Relaxed structures from a DFT study of Nb at the coincidence interface of Mo(110) with Ti(0001)

They can include metastable forms and reference structures, such as a clean host or a free molecule. Learned potentials proposed many of the starting structures, and made any amorphous part.

A periodic cell (Mo89NbTi56), relaxed in r2SCAN with the first 29 atoms held:
146
Lattice="0 7.7175 0 -13.6428 0 0 -0.4604 0.2847 22.5876" pbc="T T T"
Ti -8.291 3.054 19.287
Ti -9.329 5.986 19.28
Ti -10.351 1.197 19.369
Ti -13.25 1.734 19.386
Ti -2.464 1.994 19.376
Ti -5.329 2.305 19.384
Ti -11.328 4.028 19.397
Ti -0.557 4.403 19.378
Ti -3.414 4.654 19.372
Ti -6.286 5.035 19.383
Ti -12.299 6.763 19.404
Ti -1.513 7.059 19.379
Ti -4.371 7.33 19.373
Ti -7.268 7.846 19.357
Mo -0.627 0.633 21.62
Mo -8.83 0.688 21.631
Mo -3.367 0.73 21.611
Mo -9.736 3.237 21.642
Mo -1.538 3.235 21.611
Mo -4.283 3.332 21.618
Mo -13.357 5.752 21.632
Mo -2.453 5.841 21.608
Mo -7.922 5.859 21.638
Mo -5.194 5.923 21.632
Mo -11.559 0.61 21.684
Mo -6.092 0.772 21.662
Mo -12.452 3.169 21.651
Mo -7.003 3.317 21.664
Mo -10.648 5.784 21.671
Mo -12.913 1.677 1.249
Mo -4.726 1.711 1.25
Mo -1.997 1.695 1.231
Mo -2.908 4.275 1.232
Mo -0.178 4.252 1.238
Mo -1.088 6.83 1.233
Mo -3.815 6.852 1.238
Mo -10.167 1.667 1.283
Mo -7.457 1.71 1.295
Mo -11.084 4.238 1.266
Mo -8.361 4.268 1.302
Mo -5.639 4.29 1.258
Mo -12.001 6.817 1.261
Mo -9.262 6.822 1.298
Mo -6.55 6.863 1.277
Mo -11.1 0.406 3.485
Mo -8.356 0.411 3.493
Mo -5.619 0.408 3.485
Mo -2.902 0.41 3.474
Mo -0.184 0.402 3.473
Mo -12.007 2.974 3.477
Mo -9.276 2.985 3.489
Mo -6.529 2.98 3.488
Mo -3.807 2.986 3.476
Mo -1.093 2.978 3.473
Mo -12.918 5.544 3.474
Mo -10.189 5.557 3.488
Mo -7.443 5.553 3.489
Mo -4.716 5.557 3.484
Mo -1.997 5.553 3.474
Mo -12.922 1.697 5.71
Mo -10.187 1.692 5.706
Mo -7.451 1.69 5.699
Mo -4.709 1.699 5.718
Mo -1.993 1.69 5.716
Mo -11.104 4.272 5.703
Mo -8.36 4.27 5.703
Mo -5.619 4.287 5.709
Mo -2.9 4.271 5.721
Mo -0.184 4.264 5.714
Mo -12.014 6.841 5.707
Mo -9.274 6.836 5.703
Mo -6.536 6.849 5.719
Mo -3.802 6.846 5.72
Mo -1.09 6.836 5.717
Mo -11.089 0.392 7.901
Mo -8.379 0.429 7.921
Mo -0.171 0.396 7.944
Mo -11.988 2.961 7.917
Mo -9.302 3.001 7.903
Nb -6.542 3.006 7.943
Mo -12.903 5.531 7.936
Mo -10.188 5.557 7.899
Mo -7.469 5.601 7.934
Mo -5.62 0.413 7.954
Mo -2.895 0.41 7.968
Mo -3.787 2.99 7.965
Mo -1.087 2.972 7.954
Mo -4.715 5.58 7.964
Mo -1.987 5.553 7.963
Mo -12.915 1.627 10.117
Mo -7.453 1.775 10.133
Mo -13.81 4.187 10.147
Mo -8.352 4.326 10.125
Mo -12.002 6.801 10.129
Mo -9.272 6.869 10.148
Mo -6.55 6.937 10.146
Mo -10.18 1.706 10.158
Mo -1.985 1.656 10.18
Mo -4.725 1.752 10.179
Mo -11.09 4.257 10.158
Mo -2.899 4.264 10.182
Mo -5.637 4.36 10.176
Mo -1.073 6.775 10.168
Mo -3.81 6.87 10.181
Ti -2.886 0.383 12.42
Ti -5.744 0.644 12.418
Ti -8.644 1.148 12.416
Ti -11.715 2.196 12.445
Ti -0.973 2.754 12.42
Ti -3.832 3.036 12.424
Ti -6.694 3.332 12.403
Ti -12.702 5.031 12.417
Ti -1.935 5.436 12.421
Ti -4.793 5.693 12.417
Ti -7.666 6.058 12.4
Ti -13.661 7.772 12.41
Ti -9.651 4.055 12.498
Ti -10.687 6.978 12.516
Ti -7.329 0.242 14.707
Ti -10.331 1.066 14.731
Ti -13.244 1.585 14.749
Ti -2.469 2.008 14.74
Ti -5.365 2.443 14.721
Ti -8.282 3.05 14.723
Ti -11.351 3.837 14.732
Ti -0.553 4.31 14.741
Ti -3.438 4.71 14.743
Ti -6.355 5.189 14.705
Ti -9.295 5.924 14.743
Ti -12.318 6.575 14.748
Ti -1.509 7.026 14.734
Ti -4.401 7.426 14.735
Ti -5.752 0.778 17.048
Ti -6.68 3.503 17.046
Ti -2.877 0.361 17.054
Ti -8.651 1.28 17.067
Ti -11.668 2.113 17.087
Ti -0.948 2.657 17.063
Ti -3.84 3.059 17.061
Ti -9.684 4.123 17.053
Ti -12.631 4.891 17.092
Ti -1.91 5.377 17.053
Ti -4.798 5.771 17.054
Ti -7.634 6.238 17.058
Ti -10.708 7.009 17.069
Ti -13.623 7.638 17.081

A slab (Mo89NbTi56, net moment 15.3 μB), relaxed in r2SCAN with the first 29 atoms held:
146
Lattice="0 7.7175 0 -13.6428 0 0 0 0 33.23" pbc="T T F"
Ti -8.291 3.054 13.339
Ti -9.329 5.986 13.331
Ti -7.268 0.128 13.408
Ti -10.351 1.197 13.42
Ti -13.25 1.734 13.438
Ti -2.464 1.994 13.427
Ti -5.329 2.305 13.435
Ti -11.328 4.028 13.448
Ti -0.557 4.403 13.429
Ti -3.414 4.654 13.423
Ti -6.286 5.035 13.434
Ti -1.513 7.059 13.43
Ti -4.371 7.33 13.424
Ti -12.299 6.763 13.455
Mo -11.559 0.61 15.735
Mo -0.627 0.633 15.671
Mo -8.83 0.688 15.682
Mo -3.367 0.73 15.662
Mo -6.092 0.772 15.713
Mo -12.452 3.169 15.702
Mo -9.736 3.237 15.693
Mo -1.538 3.235 15.662
Mo -7.003 3.317 15.715
Mo -4.283 3.332 15.669
Mo -13.357 5.752 15.683
Mo -10.648 5.784 15.722
Mo -2.453 5.841 15.659
Mo -7.922 5.859 15.689
Mo -5.194 5.923 15.683
Ti -2.847 0.361 6.504
Ti -5.771 0.875 6.513
Ti -8.692 1.443 6.55
Ti -0.887 2.583 6.524
Ti -3.815 3.106 6.499
Ti -6.745 3.63 6.52
Ti -12.584 4.794 6.545
Ti -1.868 5.33 6.513
Ti -4.792 5.847 6.506
Ti -7.721 6.394 6.532
Ti -13.558 7.55 6.535
Ti -11.606 2.028 6.559
Ti -9.656 4.212 6.572
Ti -10.628 6.981 6.574
Ti -7.359 0.362 8.717
Ti -13.221 1.531 8.729
Ti -2.49 2.044 8.697
Ti -5.396 2.562 8.691
Ti -8.325 3.127 8.738
Ti -11.281 3.743 8.744
Ti -0.551 4.279 8.716
Ti -3.462 4.782 8.698
Ti -6.381 5.319 8.698
Ti -12.253 6.498 8.736
Ti -1.523 7.022 8.703
Ti -4.431 7.528 8.697
Ti -10.294 0.982 8.757
Ti -9.306 5.918 8.756
Ti -2.872 0.364 11.104
Ti -5.748 0.805 11.102
Ti -0.941 2.643 11.118
Ti -3.835 3.071 11.106
Ti -6.68 3.533 11.102
Ti -9.682 4.143 11.144
Ti -1.906 5.369 11.109
Ti -4.794 5.792 11.105
Ti -7.641 6.267 11.125
Ti -13.609 7.621 11.135
Ti -8.656 1.31 11.152
Ti -11.661 2.096 11.159
Ti -12.625 4.873 11.151
Ti -10.697 7.001 11.152
Mo -10.63 1.949 17.925
Mo -13.371 1.959 17.888
Mo -7.922 1.991 17.934
Mo -5.189 1.993 17.884
Mo -2.457 1.977 17.867
Mo -11.542 4.52 17.908
Mo -8.825 4.549 17.942
Mo -0.637 4.533 17.875
Mo -6.103 4.573 17.895
Mo -3.368 4.557 17.865
Mo -12.46 7.097 17.902
Mo -9.724 7.104 17.94
Mo -7.016 7.144 17.911
Mo -4.278 7.134 17.875
Mo -1.548 7.113 17.868
Mo -11.558 0.686 20.128
Mo -8.821 0.688 20.135
Mo -6.086 0.691 20.124
Mo -3.364 0.694 20.109
Mo -0.643 0.683 20.114
Mo -12.468 3.254 20.124
Mo -9.736 3.263 20.136
Mo -6.996 3.26 20.129
Mo -4.272 3.269 20.112
Mo -1.552 3.259 20.11
Mo -13.375 5.825 20.115
Mo -10.649 5.834 20.135
Mo -7.906 5.832 20.134
Mo -5.181 5.84 20.113
Mo -2.457 5.835 20.11
Mo -13.375 1.974 22.35
Mo -2.457 1.975 22.347
Mo -3.366 4.549 22.346
Mo -1.548 7.119 22.346
Mo -10.645 1.973 22.357
Mo -7.911 1.976 22.356
Mo -5.182 1.977 22.351
Mo -11.555 4.546 22.356
Mo -8.823 4.547 22.356
Mo -6.088 4.549 22.357
Mo -0.644 4.545 22.351
Mo -12.469 7.119 22.356
Mo -9.732 7.119 22.357
Mo -7.001 7.121 22.356
Mo -4.27 7.123 22.351
Mo -11.554 0.689 24.587
Mo -8.824 0.689 24.593
Mo -6.093 0.684 24.59
Mo -3.368 0.684 24.586
Mo -0.648 0.697 24.599
Mo -12.463 3.266 24.59
Mo -9.733 3.261 24.592
Mo -7.002 3.261 24.587
Mo -4.266 3.253 24.599
Mo -1.546 3.266 24.585
Mo -13.37 5.839 24.584
Mo -10.646 5.837 24.592
Mo -7.911 5.831 24.593
Mo -5.186 5.828 24.584
Mo -2.457 5.834 24.585
Mo -13.339 1.982 26.718
Mo -10.642 1.982 26.714
Mo -7.915 1.969 26.714
Mo -5.217 1.968 26.717
Mo -8.823 4.543 26.713
Mo -6.099 4.543 26.721
Mo -11.553 4.562 26.714
Mo -3.379 4.569 26.719
Mo -0.639 4.556 26.717
Mo -12.458 7.125 26.721
Mo -9.735 7.127 26.713
Mo -7.004 7.105 26.714
Mo -4.274 7.113 26.717
Mo -1.534 7.099 26.719
Nb -2.456 1.975 26.851

A slab (Mo89NbTi56, net moment 15.3 μB), relaxed in r2SCAN with the first 29 atoms held:
146
Lattice="0 7.7175 0 -13.6428 0 0 0 0 33.23" pbc="T T F"
Ti -8.291 3.054 13.339
Ti -9.329 5.986 13.331
Ti -7.268 0.128 13.408
Ti -10.351 1.197 13.42
Ti -13.25 1.734 13.438
Ti -2.464 1.994 13.427
Ti -5.329 2.305 13.435
Ti -11.328 4.028 13.448
Ti -0.557 4.403 13.429
Ti -3.414 4.654 13.423
Ti -6.286 5.035 13.434
Ti -1.513 7.059 13.43
Ti -4.371 7.33 13.424
Ti -12.299 6.763 13.455
Mo -11.559 0.61 15.735
Mo -0.627 0.633 15.671
Mo -8.83 0.688 15.682
Mo -3.367 0.73 15.662
Mo -6.092 0.772 15.713
Mo -12.452 3.169 15.702
Mo -9.736 3.237 15.693
Mo -1.538 3.235 15.662
Mo -7.003 3.317 15.715
Mo -4.283 3.332 15.669
Mo -13.357 5.752 15.683
Mo -10.648 5.784 15.722
Mo -2.453 5.841 15.659
Mo -7.922 5.859 15.689
Mo -5.194 5.923 15.683
Ti -2.847 0.351 6.503
Ti -5.771 0.866 6.512
Ti -8.691 1.432 6.548
Ti -0.887 2.573 6.523
Ti -3.816 3.096 6.499
Ti -6.745 3.62 6.519
Ti -12.584 4.783 6.544
Ti -1.868 5.32 6.512
Ti -4.792 5.837 6.506
Ti -7.721 6.383 6.531
Ti -13.558 7.54 6.534
Ti -11.606 2.017 6.558
Ti -9.656 4.201 6.57
Ti -10.628 6.969 6.572
Ti -7.359 0.352 8.717
Ti -13.221 1.522 8.728
Ti -2.49 2.035 8.696
Ti -5.397 2.553 8.691
Ti -8.326 3.117 8.737
Ti -11.281 3.733 8.743
Ti -0.551 4.27 8.715
Ti -3.462 4.773 8.698
Ti -6.381 5.31 8.698
Ti -12.252 6.489 8.735
Ti -1.524 7.013 8.702
Ti -4.431 7.519 8.696
Ti -10.294 0.972 8.755
Ti -9.307 5.908 8.755
Ti -2.871 0.36 11.104
Ti -5.747 0.802 11.102
Ti -0.94 2.639 11.117
Ti -3.835 3.068 11.105
Ti -6.68 3.53 11.102
Ti -9.682 4.139 11.144
Ti -1.906 5.366 11.108
Ti -4.793 5.789 11.104
Ti -7.642 6.264 11.125
Ti -13.609 7.617 11.134
Ti -8.656 1.307 11.153
Ti -11.66 2.091 11.158
Ti -12.624 4.868 11.151
Ti -10.695 6.996 11.152
Mo -10.629 1.949 17.926
Mo -13.37 1.957 17.889
Mo -7.923 1.99 17.934
Mo -5.189 1.994 17.885
Mo -2.458 1.976 17.866
Mo -11.543 4.519 17.91
Mo -8.825 4.548 17.944
Mo -0.637 4.532 17.875
Mo -6.105 4.572 17.895
Mo -3.369 4.557 17.866
Mo -12.46 7.097 17.901
Mo -9.725 7.103 17.942
Mo -7.015 7.144 17.912
Mo -4.278 7.134 17.874
Mo -1.548 7.112 17.869
Mo -11.558 0.685 20.134
Mo -8.819 0.686 20.137
Mo -6.086 0.689 20.121
Mo -3.364 0.693 20.108
Mo -0.643 0.682 20.114
Mo -12.469 3.254 20.122
Mo -9.736 3.262 20.138
Mo -6.994 3.259 20.13
Mo -4.273 3.269 20.111
Mo -1.552 3.258 20.108
Mo -13.378 5.825 20.115
Mo -10.651 5.834 20.136
Mo -7.907 5.829 20.139
Mo -5.181 5.839 20.117
Mo -2.459 5.835 20.106
Mo -2.458 1.975 22.348
Mo -3.364 4.546 22.348
Mo -0.645 4.548 22.346
Mo -4.272 7.121 22.35
Mo -1.551 7.118 22.349
Mo -13.378 1.971 22.352
Mo -10.65 1.964 22.352
Mo -7.904 1.97 22.356
Mo -5.178 1.973 22.35
Mo -11.564 4.549 22.356
Mo -8.817 4.555 22.351
Mo -6.09 4.55 22.358
Mo -12.471 7.117 22.355
Mo -9.733 7.118 22.362
Mo -6.997 7.122 22.359
Mo -11.56 0.675 24.603
Mo -8.814 0.673 24.605
Mo -6.085 0.691 24.598
Mo -3.365 0.69 24.59
Mo -0.642 0.683 24.592
Mo -12.485 3.261 24.598
Nb -9.734 3.26 24.597
Mo -6.982 3.26 24.6
Mo -4.278 3.261 24.594
Mo -1.545 3.259 24.592
Mo -13.38 5.829 24.596
Mo -10.655 5.848 24.603
Mo -7.908 5.846 24.606
Mo -5.181 5.837 24.595
Mo -2.458 5.831 24.589
Mo -13.375 1.971 26.726
Mo -10.657 1.957 26.747
Mo -7.903 1.969 26.733
Mo -5.177 1.973 26.73
Mo -2.457 1.975 26.719
Mo -6.092 4.549 26.727
Mo -3.364 4.543 26.719
Mo -0.646 4.547 26.73
Mo -11.565 4.551 26.733
Mo -8.813 4.566 26.747
Mo -12.474 7.116 26.732
Mo -9.735 7.121 26.735
Mo -6.993 7.121 26.733
Mo -4.273 7.121 26.721
Mo -1.549 7.115 26.72

A slab (Mo90NbTi56, net moment 12.8 μB), relaxed in r2SCAN with the first 29 atoms held:
147
Lattice="0 7.7175 0 -13.6428 0 0 0 0 33.23" pbc="T T F"
Ti -8.291 3.054 13.339
Ti -9.329 5.986 13.331
Ti -7.268 0.128 13.408
Ti -10.351 1.197 13.42
Ti -13.25 1.734 13.438
Ti -2.464 1.994 13.427
Ti -5.329 2.305 13.435
Ti -11.328 4.028 13.448
Ti -0.557 4.403 13.429
Ti -3.414 4.654 13.423
Ti -6.286 5.035 13.434
Ti -1.513 7.059 13.43
Ti -4.371 7.33 13.424
Ti -12.299 6.763 13.455
Mo -11.559 0.61 15.735
Mo -0.627 0.633 15.671
Mo -8.83 0.688 15.682
Mo -3.367 0.73 15.662
Mo -6.092 0.772 15.713
Mo -12.452 3.169 15.702
Mo -9.736 3.237 15.693
Mo -1.538 3.235 15.662
Mo -7.003 3.317 15.715
Mo -4.283 3.332 15.669
Mo -13.357 5.752 15.683
Mo -10.648 5.784 15.722
Mo -2.453 5.841 15.659
Mo -7.922 5.859 15.689
Mo -5.194 5.923 15.683
Nb -10.61 5.235 6.084
Ti -0.1 0.123 6.357
Ti -11.695 2.518 6.441
Ti -7.876 6.281 6.423
Ti -2.92 0.379 6.45
Ti -0.924 2.711 6.528
Ti -3.823 3.067 6.49
Ti -6.624 3.526 6.519
Ti -5.743 0.785 6.591
Ti -8.47 1.276 6.643
Ti -13.053 5.238 6.568
Ti -2.121 5.404 6.573
Ti -4.968 5.811 6.588
Ti -10.943 7.608 6.556
Ti -9.282 3.692 7.114
Ti -13.163 1.592 8.689
Ti -2.455 1.995 8.677
Ti -5.297 2.464 8.737
Ti -6.594 5.193 8.726
Ti -9.423 6.152 8.677
Ti -1.43 7.051 8.659
Ti -4.308 7.429 8.72
Ti -7.238 0.123 8.803
Ti -10.301 1.276 8.79
Ti -11.455 3.916 8.754
Ti -0.668 4.295 8.755
Ti -3.574 4.682 8.753
Ti -12.244 6.677 8.751
Ti -8.043 2.862 9.082
Ti -9.737 4.181 11.007
Ti -2.867 0.369 11.106
Ti -5.739 0.78 11.11
Ti -11.688 2.148 11.132
Ti -0.936 2.667 11.113
Ti -3.789 3.048 11.124
Ti -12.675 4.933 11.137
Ti -1.949 5.413 11.111
Ti -4.845 5.787 11.098
Ti -7.665 6.163 11.136
Ti -10.741 7.035 11.128
Ti -13.633 7.664 11.114
Ti -8.645 1.18 11.188
Ti -6.554 3.496 11.171
Mo -10.629 1.949 17.925
Mo -13.37 1.957 17.889
Mo -7.923 1.992 17.934
Mo -5.189 1.994 17.886
Mo -2.457 1.976 17.866
Mo -11.543 4.519 17.911
Mo -8.824 4.549 17.944
Mo -0.636 4.532 17.875
Mo -6.103 4.573 17.896
Mo -3.369 4.557 17.866
Mo -12.459 7.097 17.902
Mo -9.724 7.104 17.941
Mo -7.016 7.145 17.913
Mo -4.278 7.135 17.874
Mo -1.547 7.112 17.87
Mo -11.558 0.685 20.131
Mo -8.821 0.688 20.137
Mo -6.088 0.692 20.123
Mo -3.365 0.694 20.108
Mo -0.643 0.682 20.112
Mo -12.466 3.253 20.123
Mo -9.736 3.263 20.138
Mo -6.996 3.261 20.131
Mo -4.273 3.269 20.111
Mo -1.551 3.259 20.108
Mo -13.375 5.824 20.117
Mo -10.649 5.833 20.136
Mo -7.907 5.832 20.136
Mo -5.181 5.84 20.116
Mo -2.458 5.835 20.106
Mo -2.457 1.975 22.345
Mo -3.364 4.548 22.345
Mo -0.642 4.547 22.347
Mo -4.273 7.12 22.347
Mo -1.55 7.12 22.346
Mo -13.376 1.975 22.35
Mo -10.644 1.974 22.361
Mo -7.912 1.975 22.36
Mo -5.181 1.975 22.352
Mo -11.555 4.546 22.359
Mo -8.822 4.547 22.36
Mo -6.091 4.548 22.356
Mo -12.466 7.119 22.355
Mo -9.733 7.119 22.361
Mo -7.002 7.121 22.359
Mo -11.556 0.689 24.595
Mo -8.823 0.688 24.599
Mo -6.09 0.688 24.594
Mo -3.365 0.689 24.588
Mo -0.641 0.689 24.589
Mo -12.466 3.262 24.593
Mo -9.734 3.261 24.598
Mo -7 3.261 24.596
Mo -4.273 3.261 24.59
Mo -1.549 3.261 24.587
Mo -13.375 5.834 24.591
Mo -10.646 5.834 24.597
Mo -7.911 5.834 24.598
Mo -5.182 5.833 24.592
Mo -2.457 5.834 24.587
Mo -13.375 1.978 26.718
Mo -10.646 1.978 26.72
Mo -7.912 1.972 26.719
Mo -5.182 1.972 26.718
Mo -2.457 1.975 26.718
Mo -8.823 4.547 26.719
Mo -6.091 4.544 26.719
Mo -3.364 4.546 26.718
Mo -11.556 4.55 26.719
Mo -0.641 4.55 26.718
Mo -12.466 7.123 26.719
Mo -9.734 7.122 26.719
Mo -7.001 7.117 26.719
Mo -4.272 7.117 26.718
Mo -1.549 7.122 26.718

A slab (Mo90NbTi56, net moment 15.3 μB), relaxed in r2SCAN with the first 29 atoms held:
147
Lattice="0 7.7175 0 -13.6428 0 0 0 0 33.23" pbc="T T F"
Ti -8.291 3.054 13.339
Ti -9.329 5.986 13.331
Ti -7.268 0.128 13.408
Ti -10.351 1.197 13.42
Ti -13.25 1.734 13.438
Ti -2.464 1.994 13.427
Ti -5.329 2.305 13.435
Ti -11.328 4.028 13.448
Ti -0.557 4.403 13.429
Ti -3.414 4.654 13.423
Ti -6.286 5.035 13.434
Ti -1.513 7.059 13.43
Ti -4.371 7.33 13.424
Ti -12.299 6.763 13.455
Mo -11.559 0.61 15.735
Mo -0.627 0.633 15.671
Mo -8.83 0.688 15.682
Mo -3.367 0.73 15.662
Mo -6.092 0.772 15.713
Mo -12.452 3.169 15.702
Mo -9.736 3.237 15.693
Mo -1.538 3.235 15.662
Mo -7.003 3.317 15.715
Mo -4.283 3.332 15.669
Mo -13.357 5.752 15.683
Mo -10.648 5.784 15.722
Mo -2.453 5.841 15.659
Mo -7.922 5.859 15.689
Mo -5.194 5.923 15.683
Ti -2.847 0.355 6.503
Ti -5.771 0.869 6.512
Ti -8.691 1.437 6.549
Ti -0.887 2.576 6.523
Ti -3.815 3.099 6.499
Ti -6.745 3.624 6.52
Ti -12.584 4.787 6.544
Ti -1.868 5.323 6.512
Ti -4.792 5.841 6.506
Ti -7.721 6.388 6.532
Ti -13.558 7.544 6.534
Ti -11.606 2.022 6.558
Ti -9.655 4.206 6.571
Ti -10.627 6.974 6.573
Ti -7.359 0.357 8.717
Ti -13.22 1.525 8.728
Ti -2.489 2.039 8.696
Ti -5.396 2.557 8.691
Ti -8.325 3.121 8.738
Ti -11.281 3.737 8.743
Ti -0.55 4.274 8.715
Ti -3.461 4.777 8.698
Ti -6.381 5.314 8.699
Ti -12.252 6.492 8.735
Ti -1.523 7.016 8.701
Ti -4.431 7.523 8.696
Ti -10.294 0.977 8.756
Ti -9.306 5.912 8.755
Ti -2.871 0.362 11.104
Ti -5.748 0.803 11.102
Ti -0.94 2.64 11.118
Ti -3.835 3.07 11.106
Ti -6.678 3.532 11.103
Ti -9.682 4.141 11.145
Ti -1.906 5.367 11.109
Ti -4.793 5.791 11.105
Ti -7.64 6.265 11.126
Ti -13.61 7.617 11.134
Ti -8.656 1.308 11.154
Ti -11.66 2.092 11.158
Ti -12.624 4.869 11.15
Ti -10.697 6.998 11.152
Mo -13.37 1.959 17.887
Mo -10.63 1.951 17.924
Mo -7.924 1.993 17.933
Mo -5.19 1.994 17.885
Mo -2.458 1.979 17.866
Mo -11.543 4.52 17.909
Mo -0.636 4.535 17.875
Mo -8.827 4.55 17.943
Mo -6.105 4.573 17.898
Mo -3.37 4.559 17.867
Mo -12.458 7.098 17.902
Mo -9.724 7.106 17.94
Mo -7.017 7.144 17.914
Mo -4.278 7.136 17.875
Mo -1.547 7.114 17.872
Mo -11.562 0.687 20.132
Mo -8.822 0.691 20.14
Mo -6.088 0.698 20.124
Mo -3.368 0.697 20.108
Mo -0.648 0.682 20.107
Mo -12.467 3.256 20.126
Mo -9.733 3.267 20.139
Mo -6.992 3.268 20.125
Mo -4.272 3.272 20.111
Mo -1.553 3.258 20.108
Mo -13.377 5.824 20.118
Mo -10.65 5.836 20.137
Mo -7.907 5.837 20.137
Mo -5.18 5.845 20.118
Mo -2.46 5.836 20.108
Mo -3.365 4.551 22.346
Mo -0.646 4.557 22.346
Mo -4.275 7.124 22.348
Mo -1.552 7.127 22.343
Mo -13.377 1.983 22.354
Mo -10.646 1.977 22.358
Mo -7.913 1.975 22.363
Mo -5.187 1.981 22.356
Mo -2.454 1.978 22.351
Mo -11.559 4.548 22.354
Mo -8.82 4.547 22.36
Mo -6.091 4.549 22.353
Mo -12.471 7.127 22.354
Mo -9.732 7.124 22.356
Mo -6.999 7.119 22.358
Mo -10.647 5.839 24.549
Mo -11.549 0.703 24.582
Mo -8.808 0.719 24.575
Mo -6.089 0.693 24.595
Mo -3.363 0.692 24.59
Mo -0.635 0.68 24.601
Mo -12.483 3.243 24.57
Mo -9.745 3.257 24.585
Mo -7.009 3.28 24.608
Mo -4.278 3.267 24.592
Mo -1.554 3.266 24.589
Mo -13.387 5.831 24.581
Mo -7.902 5.848 24.587
Mo -5.183 5.839 24.592
Mo -2.459 5.837 24.587
Mo -13.366 1.989 26.705
Mo -7.925 1.974 26.706
Mo -5.18 1.976 26.717
Mo -2.462 1.981 26.717
Mo -11.563 4.544 26.719
Mo -6.098 4.548 26.734
Mo -3.368 4.549 26.722
Mo -0.668 4.585 26.737
Mo -9.728 7.137 26.718
Mo -6.978 7.092 26.739
Mo -4.271 7.125 26.722
Mo -1.547 7.131 26.733
Mo -10.646 1.983 26.754
Mo -8.853 4.584 26.825
Mo -12.439 7.097 26.823
Nb -10.649 5.845 28.615

A slab (Mo90NbTi56, net moment 12.8 μB), relaxed in r2SCAN with the first 29 atoms held:
147
Lattice="0 7.7175 0 -13.6428 0 0 0 0 33.23" pbc="T T F"
Ti -8.291 3.054 13.339
Ti -9.329 5.986 13.331
Ti -7.268 0.128 13.408
Ti -10.351 1.197 13.42
Ti -13.25 1.734 13.438
Ti -2.464 1.994 13.427
Ti -5.329 2.305 13.435
Ti -11.328 4.028 13.448
Ti -0.557 4.403 13.429
Ti -3.414 4.654 13.423
Ti -6.286 5.035 13.434
Ti -1.513 7.059 13.43
Ti -4.371 7.33 13.424
Ti -12.299 6.763 13.455
Mo -11.559 0.61 15.735
Mo -0.627 0.633 15.671
Mo -8.83 0.688 15.682
Mo -3.367 0.73 15.662
Mo -6.092 0.772 15.713
Mo -12.452 3.169 15.702
Mo -9.736 3.237 15.693
Mo -1.538 3.235 15.662
Mo -7.003 3.317 15.715
Mo -4.283 3.332 15.669
Mo -13.357 5.752 15.683
Mo -10.648 5.784 15.722
Mo -2.453 5.841 15.659
Mo -7.922 5.859 15.689
Mo -5.194 5.923 15.683
Nb -10.317 5.756 4.831
Ti -6.774 3.651 6.449
Ti -2.877 0.379 6.475
Ti -5.837 0.865 6.545
Ti -8.732 1.439 6.481
Ti -11.584 2.117 6.514
Ti -0.869 2.546 6.533
Ti -3.814 3.115 6.463
Ti -12.51 4.851 6.481
Ti -1.848 5.349 6.497
Ti -4.836 5.853 6.48
Ti -7.91 6.34 6.534
Ti -13.454 7.528 6.46
Ti -9.696 4.252 6.818
Ti -10.615 6.963 6.959
Ti -1.525 7.071 8.648
Ti -7.448 0.324 8.707
Ti -13.186 1.483 8.707
Ti -2.515 2.056 8.679
Ti -5.39 2.588 8.656
Ti -0.561 4.27 8.69
Ti -3.472 4.795 8.66
Ti -6.396 5.321 8.667
Ti -4.445 7.515 8.679
Ti -10.291 1.178 8.842
Ti -8.213 3.056 8.771
Ti -11.402 3.789 8.837
Ti -12.405 6.474 8.846
Ti -9.216 5.894 9.043
Ti -2.887 0.368 11.1
Ti -5.749 0.816 11.087
Ti -0.955 2.647 11.106
Ti -3.835 3.079 11.099
Ti -6.672 3.538 11.094
Ti -9.685 4.04 11.145
Ti -1.91 5.382 11.089
Ti -4.779 5.784 11.104
Ti -10.765 7.031 11.117
Ti -0.025 7.634 11.138
Ti -8.625 1.259 11.159
Ti -11.728 2.105 11.164
Ti -12.658 4.88 11.169
Ti -7.558 6.257 11.162
Mo -10.629 1.949 17.925
Mo -13.37 1.957 17.889
Mo -7.923 1.991 17.934
Mo -5.19 1.994 17.886
Mo -2.458 1.976 17.867
Mo -11.542 4.519 17.91
Mo -8.824 4.548 17.943
Mo -0.636 4.532 17.875
Mo -6.104 4.572 17.895
Mo -3.368 4.557 17.866
Mo -12.459 7.097 17.902
Mo -9.724 7.103 17.941
Mo -7.016 7.144 17.914
Mo -4.279 7.134 17.874
Mo -1.547 7.112 17.869
Mo -11.558 0.684 20.131
Mo -8.821 0.688 20.137
Mo -6.088 0.692 20.124
Mo -3.365 0.694 20.108
Mo -0.643 0.682 20.112
Mo -12.466 3.253 20.123
Mo -9.736 3.263 20.138
Mo -6.996 3.261 20.131
Mo -4.273 3.27 20.111
Mo -1.551 3.259 20.108
Mo -13.375 5.824 20.117
Mo -10.649 5.833 20.136
Mo -7.907 5.832 20.136
Mo -5.181 5.841 20.115
Mo -2.458 5.835 20.106
Mo -2.457 1.975 22.346
Mo -3.364 4.548 22.345
Mo -0.642 4.548 22.347
Mo -4.273 7.12 22.347
Mo -1.55 7.12 22.346
Mo -13.376 1.975 22.35
Mo -10.644 1.974 22.361
Mo -7.912 1.975 22.36
Mo -5.181 1.975 22.352
Mo -11.555 4.546 22.36
Mo -8.822 4.547 22.36
Mo -6.091 4.548 22.356
Mo -12.466 7.12 22.355
Mo -9.733 7.119 22.361
Mo -7.002 7.12 22.359
Mo -11.556 0.689 24.595
Mo -8.823 0.689 24.599
Mo -6.09 0.688 24.594
Mo -3.365 0.689 24.588
Mo -0.64 0.689 24.589
Mo -12.466 3.262 24.593
Mo -9.734 3.261 24.599
Mo -7.001 3.261 24.596
Mo -4.273 3.261 24.59
Mo -1.549 3.261 24.587
Mo -13.375 5.834 24.591
Mo -10.646 5.834 24.597
Mo -7.912 5.834 24.598
Mo -5.182 5.833 24.592
Mo -2.457 5.834 24.587
Mo -13.375 1.978 26.719
Mo -10.645 1.978 26.72
Mo -7.912 1.972 26.719
Mo -5.182 1.972 26.718
Mo -2.457 1.975 26.718
Mo -8.823 4.547 26.719
Mo -6.091 4.544 26.719
Mo -3.364 4.546 26.718
Mo -11.556 4.55 26.72
Mo -0.641 4.55 26.718
Mo -12.466 7.123 26.719
Mo -9.734 7.122 26.719
Mo -7.001 7.116 26.719
Mo -4.272 7.117 26.718
Mo -1.549 7.122 26.718
